## Au₂In₃PdSc₃ [P6̄2m, hexagonal]
r2SCAN meta-GGA results
D(EF): 0.37 per eV per atom

## Ir₄La₃Mg₄ [Immm, orthorhombic]
r2SCAN meta-GGA results
D(EF): 0.39 per eV per atom

## FeNi₆W₂ [C2/m, monoclinic]
r2SCAN meta-GGA results
D(EF): 0.86 per eV per atom

## LaRh5P3 [Cmcm]
r2SCAN meta-GGA results
D(EF): 0.45 per eV per atom

## CNi₂RuSc [P4/mmm, tetragonal]
r2SCAN meta-GGA results
D(EF): 0.45 per eV per atom

## Ir₅La₂P₂ [P4/mmm, tetragonal]
r2SCAN meta-GGA results
D(EF): 0.27 per eV per atom

## ZnMn4N3 [P63/mmc]
r2SCAN meta-GGA results
D(EF): 0.30 per eV per atom

## AlNi₂Pd₅ [Pbam, orthorhombic]
r2SCAN meta-GGA results
D(EF): 0.56 per eV per atom

## Ga₃PdZr₂ [P6₃/mmc, hexagonal]
r2SCAN meta-GGA results
D(EF): 0.42 per eV per atom

## AsTe [P1̄, triclinic]
r2SCAN+rVV10 results
D(EF): 0.012 per eV per atom

## Al₃PtV₁₂ [Pmmm, orthorhombic]
r2SCAN meta-GGA results
D(EF): 1.09 per eV per atom

## Hf₃In₂Nb [Cmmm, orthorhombic]
r2SCAN meta-GGA results
D(EF): 0.69 per eV per atom

## Ag₂CuPt [P4mm, tetragonal]
r2SCAN meta-GGA results
D(EF): 0.32 per eV per atom

## Cs2HgBr [Cmcm]
r2SCAN+rVV10 results
D(EF): 0.49 per eV per atom

## NiTiZn [P6̄2m, hexagonal]
r2SCAN meta-GGA results
D(EF): 0.72 per eV per atom

## BIrPd [P2₁/m, monoclinic]
r2SCAN meta-GGA results
D(EF): 0.32 per eV per atom

## Rh5Cu [P4/mmm]
r2SCAN meta-GGA results
D(EF): 1.26 per eV per atom

## PrRh2P2 [P4/nmm]
r2SCAN meta-GGA results
D(EF): 0.46 per eV per atom

## CuRuScZr [F4̄3m, cubic]
r2SCAN meta-GGA results
D(EF): 0.60 per eV per atom

## InMg₆Pd₅ [Immm, orthorhombic]
r2SCAN meta-GGA results
D(EF): 0.33 per eV per atom

## MgPt₃Si₄Sr₂ [P4̄m2, tetragonal]
r2SCAN meta-GGA results
D(EF): 0.38 per eV per atom

## AsPd₂Sc₅ [I4/mcm, tetragonal]
r2SCAN meta-GGA results
D(EF): 0.71 per eV per atom

## B₂CCeIr₂ [I4/mmm, tetragonal]
r2SCAN meta-GGA results
D(EF): 0.31 per eV per atom

## NiSc₂ [P6̄2m, hexagonal]
r2SCAN meta-GGA results
D(EF): 1.13 per eV per atom